Computed values

According to r²SCAN, Pb substituting for Ta in Ba4Ta2O9 [P63/m] (1 in 4) has a lattice constant a of 6.129 Å, a lattice constant c of 16.71 Å, a mean distance from the doped site to its 3 nearest neighbours of 2.089 Å and a change in volume per atom of 2.216 %.

According to r²SCAN, SrAsH [#11] has a lattice constant a of 4.380 Å, a lattice constant b of 4.777 Å and a lattice constant c of 6.472 Å.